Relaxed structures from a DFT study of La on Hf's site next to P on Si's site in HfSiO4 (I41/amd)

They can include metastable forms, forms that only their symmetry keeps from distorting, and reference structures, such as a clean host or a free molecule. Many lattices were held, and may come from another functional. Learned potentials proposed many of the starting structures, and made any amorphous part.

A supercell with the defect (29 Hf, 1 La, 120 O, 1 P and 29 Si atoms, charge +1, net moment 1 μB), relaxed in HSE06:
180
Lattice="9.8718 3.2906 8.9562 3.2906 -9.8718 -8.9562 -3.2906 9.8718 -8.9562" pbc="T T T"
O 0 0.372 -16.578
Si 0 1.646 -15.575
O 1.222 -1.675 -15.249
O 1.229 1.648 -14.534
Hf 3.307 1.657 -14.178
O 3.291 -0.414 -13.78
O -0.008 3.724 -13.097
Si 3.298 -1.614 -12.689
Hf 0 1.646 -12.654
O 2.076 -4.903 -12.294
O 2.08 1.657 -12.259
O 4.507 1.658 -12.278
O 2.086 -1.609 -11.609
O 4.513 -1.605 -11.613
Si 3.287 -4.822 -11.222
Si 3.296 1.671 -11.193
Hf -0.024 4.942 -11.19
O 0.006 0.429 -10.777
O 6.597 0.432 -10.783
O -0.006 2.863 -10.778
O 6.583 2.856 -10.799
O 3.286 -5.967 -10.076
O 3.289 -3.62 -10.145
O 3.305 0.463 -10.106
O 3.282 2.878 -10.11
La 3.291 -8.225 -9.696
Hf 3.305 -1.582 -9.696
Si 0 1.646 -9.707
Si 6.592 1.649 -9.705
Hf 3.225 4.948 -9.7
O 1.241 -1.632 -9.277
O 5.369 -1.633 -9.289
O -1.241 4.924 -9.277
O 1.173 4.941 -9.286
O 5.236 4.936 -9.27
O 5.36 -4.929 -8.614
O 1.211 1.649 -8.621
O 7.802 1.64 -8.614
O 5.374 1.658 -8.63
O -1.217 8.229 -8.614
Hf 3.289 -4.876 -8.17
Si 6.581 -1.645 -8.208
Hf 3.302 1.671 -8.209
Si -0.03 4.94 -8.198
Si 6.468 4.928 -8.219
O 3.294 -2.833 -7.79
O 3.299 -0.406 -7.789
O 3.243 3.726 -7.785
O 3.24 6.161 -7.787
O 3.289 -6.951 -7.621
O 6.583 -2.859 -7.129
O 6.579 -0.431 -7.129
O -0.012 3.729 -7.111
O 6.546 3.72 -7.13
O 6.552 6.139 -7.134
O -0.016 6.157 -7.119
Hf 0 1.646 -6.778
Hf 6.583 -4.932 -6.72
Si 3.295 -1.619 -6.709
Hf 6.58 1.643 -6.72
Si 3.263 4.944 -6.713
Hf 0.009 8.249 -6.723
O 2.069 -4.905 -6.293
O 4.502 -4.902 -6.291
O 2.065 1.648 -6.294
O 8.661 1.613 -6.291
O 4.503 1.656 -6.321
O 2.076 8.238 -6.305
O 4.505 8.217 -6.305
O 2.078 -1.624 -5.634
O 4.508 -1.641 -5.632
O 8.655 -1.648 -5.632
O 2.057 4.932 -5.625
O 4.486 4.947 -5.641
O 8.642 4.934 -5.577
Si 3.284 -4.928 -5.211
Hf 6.581 -1.644 -5.225
Si 9.878 1.639 -5.211
Si 3.297 1.651 -5.231
Hf 6.564 4.925 -5.221
Hf -0.007 4.99 -5.227
Si 3.291 8.227 -5.226
O 6.566 -6.143 -4.817
O 6.573 -3.717 -4.816
O 6.589 0.428 -4.816
O 0 0.461 -4.81
O -0.001 2.831 -4.81
O 6.596 2.854 -4.817
O 0.007 7.033 -4.807
O 6.581 6.997 -4.824
O 9.83 -3.722 -4.154
O 3.333 0.433 -4.154
O 3.329 2.866 -4.152
O 3.277 -3.715 -4.132
O 9.886 0.426 -4.132
O 9.88 2.858 -4.141
O 3.281 7.014 -4.145
O 3.3 9.441 -4.145
P 0 1.646 -3.821
Si 6.548 -4.93 -3.739
Hf 3.305 -1.642 -3.731
Hf 9.858 -1.647 -3.731
Si 6.615 1.64 -3.739
Hf 3.293 4.943 -3.735
Si 6.574 8.197 -3.733
O 1.215 -1.676 -3.338
O 5.369 -1.645 -3.319
O 7.794 -1.644 -3.318
O 5.364 4.925 -3.322
O 7.792 4.926 -3.303
O 1.207 4.967 -3.335
O 1.225 1.646 -2.908
O 5.336 -4.928 -2.658
O 7.757 -4.932 -2.654
O 5.405 1.643 -2.654
O 7.827 1.639 -2.658
O 5.359 8.188 -2.657
O 7.786 8.192 -2.653
Hf 9.781 -4.939 -2.261
Hf 3.382 1.65 -2.261
Si 6.581 -1.645 -2.237
Hf 9.896 1.641 -2.234
Si 6.576 4.912 -2.237
Hf 3.291 8.227 -2.24
O 3.274 -2.856 -1.819
O 9.87 -2.859 -1.842
O 3.293 -0.43 -1.843
O 9.888 -0.433 -1.819
O 3.288 3.726 -1.843
O 3.275 6.15 -1.827
O 6.562 -2.856 -1.158
O 6.6 -0.433 -1.158
O 6.59 3.705 -1.154
O 6.567 6.12 -1.15
O 6.583 10.204 -1.188
Si 9.878 -1.654 -0.746
Si 3.284 -1.636 -0.746
Hf 6.647 1.635 -0.744
Si 3.279 4.934 -0.749
Hf 6.567 8.166 -0.74
O 10.887 -4.944 -0.411
O 2.275 1.653 -0.411
O 4.635 1.647 -0.314
O 8.699 1.642 -0.33
O 4.503 8.216 -0.332
O 8.662 -1.662 0.332
O 4.501 -1.627 0.332
O 11.089 -1.646 0.342
O 4.498 4.925 0.327
O 8.661 4.934 0.335
Hf 6.581 -1.644 0.745
Si 3.403 1.654 0.737
Hf 6.57 4.912 0.747
Si 9.902 1.643 0.758
Hf 6.583 11.459 0.786
O 6.632 0.422 1.169
O 6.629 2.857 1.171
O 6.573 6.989 1.167
O 6.577 9.416 1.166
O 3.32 0.444 1.823
O 9.887 0.425 1.837
O 3.325 2.863 1.826
O 9.884 2.854 1.845
Hf 9.862 -1.666 2.234
Si 6.608 1.639 2.243
Si 6.577 8.202 2.248
O 5.369 4.927 2.635
O 7.807 4.935 2.662
O 5.385 1.637 3.315
O 7.815 1.65 3.331
O 7.793 8.207 3.322
Hf 9.879 1.593 3.729
Si 6.575 4.932 3.725
O 9.865 -0.451 4.149
O 6.543 3.716 4.804
Hf 6.579 1.64 5.221
O 8.665 1.616 5.621
O 8.648 4.937 6.049
Si 9.876 1.534 6.69
O 9.877 2.679 7.836
